{"compound": "Fm-3m LaSe(100) on I-42d SiO2(001)", "method": "r2SCAN+rVV10 with HSE06 band edges", "remark": "this method failed a lab check: a barrier's change between two metals on one substrate", "electron Schottky barrier [eV]": 2.58, "hole Schottky barrier [eV]": 5.25}
{"compound": "monolayer MoSSe (S side down) on WSi2(110)", "method": "r2SCAN+rVV10", "work of adhesion W_adh for rigid separation [J/m2]": 1.02, "interfacial spacing [Å]": 2.62, "contact work function [eV]": 4.30, "change in vacuum level upon adsorption of the 2D material [eV]": -0.195}
{"compound": "tetragonal HfO2(001) on cubic SrTiO3(100)", "method": "r2SCAN+rVV10", "work of separation (WoS) [J/m2]": 1.50, "shortest distance across the interface [Å]": 1.94, "dipole potential step across the interface [eV]": 0.951}
{"compound": "tetragonal AgGaTe2(101) with a rhombohedral Bi3Se4(0001) overlayer", "method": "r2SCAN+rVV10 with HSE06 band edges", "remark": "this method failed a lab check: a barrier's change between two metals on one substrate", "electron Schottky barrier [eV]": 0.664, "hole Schottky barrier [eV]": 0.394}
{"compound": "tetragonal LaCuOS(001)/cubic TlBr(100)", "method": "r2SCAN+rVV10 with HSE06 band edges", "ΔEv (LaCuOS relative to TlBr) [eV]": 1.04, "ΔEc (LaCuOS relative to TlBr) [eV]": 2.04}
{"compound": "tetragonal BaSrTi2O6(100) [perovskite (110)] on rhombohedral BiFeO3(11-20)", "method": "r2SCAN+rVV10", "work of separation (WoS) [J/m2]": 2.63, "shortest distance across the interface [Å]": 1.91, "dipole potential step across the interface [eV]": -0.502}
{"compound": "CaBe2As2", "space_group": "P-3m1", "method": "HSE06 with spin-orbit coupling where it matters, at 300 K", "HSE06 hole DOS mass [m₀]": 0.27}
{"compound": "TiO2(110) [P42/mnm] on orthorhombic MgTe2O5(110)", "method": "r2SCAN+rVV10", "work of separation (WoS) [J/m2]": 0.679, "shortest distance across the interface [Å]": 1.95, "dipole potential step across the interface [eV]": 0.392}
{"compound": "cubic ZnCr2O4(100) on cubic Si(100)", "method": "r2SCAN+rVV10", "work of separation (WoS) [J/m2]": 2.86, "shortest distance across the interface [Å]": 1.65, "dipole potential step across the interface [eV]": 0.701}
{"compound": "rhombohedral Sb2Te2Se(0001)/cubic Ge(111)", "method": "r2SCAN+rVV10 with HSE06 band edges", "ΔEv (Sb2Te2Se relative to Ge) [eV]": -0.220, "ΔEc (Sb2Te2Se relative to Ge) [eV]": -0.684}
{"compound": "rhombohedral KBiS2(10-14) with a tetragonal VNi3(101) overlayer", "method": "r2SCAN+rVV10 with HSE06 band edges", "remark": "this method failed a lab check: a barrier's change between two metals on one substrate", "electron Schottky barrier [eV]": -0.758, "hole Schottky barrier [eV]": 2.45}
{"compound": "SrAl2Sb2O7", "space_group": "R32", "method": "r²SCAN", "average volume per atom [Å^3/atom]": 16.1}
{"compound": "NiAl(110) in contact with β-gallia-type Al2O3(100)", "method": "r2SCAN+rVV10", "remark": "this method failed a lab check: a work of adhesion's change between two substrates", "interfacial cleavage energy [J/m2]": 0.510, "min(W_sep, 2γ_metal) [J/m2]": 0.507, "wetting angle [deg]": 138}
{"compound": "Fm-3m Co2MnSn(100) on Fm-3m TiC(100)", "method": "r2SCAN+rVV10", "work of separation (WoS) [J/m2]": 4.69, "shortest distance across the interface [Å]": 1.84, "contact potential difference [eV]": -0.340}
{"compound": "cubic ZnS(110)/TiO2(100) [P42/mnm]", "method": "r2SCAN+rVV10 with HSE06 band edges", "ΔEv (ZnS relative to TiO2) [eV]": 1.81, "ΔEc (ZnS relative to TiO2) [eV]": 1.84}
{"compound": "interface of GaAs0.1875P0.8125 with In0.125Al0.125Ga0.75P, pseudomorphic on Al0.4375Ga0.5625P(001)", "method": "HSE06 + spin-orbit coupling", "ΔEc (In0.125Al0.125Ga0.75P relative to GaAs0.1875P0.8125) [eV]": -0.0917, "ΔEv (GaAs0.1875P0.8125 relative to In0.125Al0.125Ga0.75P) [eV]": 0.157, "theoretical band gap of GaAs0.1875P0.8125 [eV]": 2.07, "theoretical band gap of In0.125Al0.125Ga0.75P [eV]": 2.13}
{"compound": "Ru(0001) on BeO(10−10) (wurtzite structure)", "method": "r2SCAN+rVV10", "remark": "this method failed a lab check: a work of adhesion's change between two substrates", "interfacial cleavage energy [J/m2]": 0.820, "min(W_sep, 2γ_metal) [J/m2]": 0.817, "wetting angle [deg]": 138}
{"compound": "cubic SrTiO3(100) with a cubic Co2FeAl(110) overlayer, coincidence cell 3", "method": "r2SCAN+rVV10 with HSE06 band edges", "remark": "this method failed a lab check: a barrier's change between two metals on one substrate", "electron Schottky barrier [eV]": 0.366, "hole Schottky barrier [eV]": 2.97}
{"compound": "tetragonal InGaAs2(100) [zincblende (110)] on trigonal SiO2(10-11), coincidence cell 2", "method": "r2SCAN+rVV10", "shortest distance across the interface [Å]": 1.79}
{"compound": "MgZn2S3", "space_group": "Cmc21", "method": "r2SCAN+rVV10", "average volume per atom [Å^3/atom]": 20.4}
{"compound": "Ia-3 Lu2O3(110) on Pm-3m CsCl(110)", "method": "r2SCAN+rVV10", "work of separation (WoS) [J/m2]": 0.550, "shortest distance across the interface [Å]": 2.74, "dipole potential step across the interface [eV]": 0.749}
{"compound": "tetragonal Sn(100) on orthorhombic NiB(110), coincidence cell 4", "method": "r2SCAN+rVV10", "work of separation (WoS) [J/m2]": 1.97, "shortest distance across the interface [Å]": 2.51, "contact potential difference [eV]": -0.802}
{"compound": "cubic CaS(100) on rhombohedral Al4C3(0001)", "method": "r2SCAN+rVV10", "work of separation (WoS) [J/m2]": 0.607, "shortest distance across the interface [Å]": 2.51, "dipole potential step across the interface [eV]": -0.522}
{"compound": "Pb2O3", "space_group": "P21/c", "method": "an estimate of the branch point (r2SCAN)", "branch-point energy EBP above the valence-band edge [eV]": 1.36}
{"compound": "tetragonal RuO2(100) on cubic ZrN(100), coincidence cell 2", "method": "r2SCAN+rVV10", "work of separation (WoS) [J/m2]": 2.90, "shortest distance across the interface [Å]": 1.94, "contact potential difference [eV]": 3.65}
{"compound": "cubic PbTe(111)/cubic GaAs(111)B, coincidence cell 2", "method": "r2SCAN+rVV10 with HSE06 band edges", "ΔEv (PbTe relative to GaAs) [eV]": -0.837, "ΔEc (PbTe relative to GaAs) [eV]": -1.76}
{"compound": "I4/mmm MoSi2(001) on P42/mnm MnF2(100)", "method": "r2SCAN+rVV10", "remark": "this method failed a lab check: work of separation", "work of separation (WoS) [J/m2]": 1.10}
{"compound": "rhombohedral GaGeTe(0001) on hexagonal Mg3BN3(10-10)", "method": "r2SCAN+rVV10", "work of separation (WoS) [J/m2]": 0.369, "shortest distance across the interface [Å]": 2.76, "dipole potential step across the interface [eV]": 0.448}
{"compound": "orthorhombic Na2PtO2(001) with a cubic Ag(111) overlayer", "method": "r2SCAN+rVV10 with HSE06 band edges", "remark": "this method failed a lab check: a barrier's change between two metals on one substrate", "electron Schottky barrier [eV]": 2.33, "hole Schottky barrier [eV]": 0.862}
{"compound": "P6/mmm ScB2(10-11) on Cmmm Ta5B6(010)", "method": "r2SCAN+rVV10", "shortest distance across the interface [Å]": 1.74}
{"compound": "interface of In0.3125Ga0.6875N with In0.3125Al0.375Ga0.3125N, pseudomorphic on Mg0.3125Zn0.6875O(0001)", "method": "HSE06 + spin-orbit coupling", "remark": "this method failed a lab check: barrier for holes", "ΔEv (In0.3125Ga0.6875N relative to In0.3125Al0.375Ga0.3125N) [eV]": 0.267}
{"compound": "1L-ZrS2/1L-PbI2", "method": "HSE06 with r2SCAN's spin-orbit shift", "theoretical band gap of PbI2 [eV]": 2.54, "theoretical band gap of ZrS2 [eV]": 1.98}